Calculated properties

When Ga4 Mg1 Pd1 (Cmcm) is calculated with DFT (r2SCAN), the CIELAB lightness L* is 89, the a* (CIELAB colour) is -1, the b* value is -1 and the chroma C* is 1.